First-principles data

Compound, Symmetry, Functional, Result
ScCu2Si2, #139, r²SCAN, magnetic moment per atom 0.00 μ_B/atom
Mg2MoO4, #91, r²SCAN+U, bulk modulus K 151 GPa